Computed values

Formula	Symmetry	System	Functional	Result
GePb3C3Sn	Pmm2	-2.25% uniaxial strain along [100]	DFT-PBE	DOS within ~0.2 eV of E_F 0.187 states/eV per atom
scheelite-type zirconium orthogermanate	-	+1.5% uniaxial deformation along [001]	HSE06@PBE	theoretical lowest direct bandgap 6.147 eV